r²SCAN+rVV10 run on silanol-terminated SiO₂ (α-cristobalite, (101) face) with 4.9 single ≡Si–OH sites per nm², surface O atom (bonded to Si, and to Zr of the adsorbate; 0.2 Å below the adsorbate-free surface's top heavy atom) beside the adsorbed product of the step O-H* + ZrCp(NMe2)3 → O-Zr(C5H5)(NMe2)2* + HNMe2, surface coverage 0.61 nm⁻² (remark: the product may have lower forms) finished: bonded O–Si distance = 1.60 Å, interatomic distance of the O-Zr bond (substrate to adsorbate) = 2.00 Å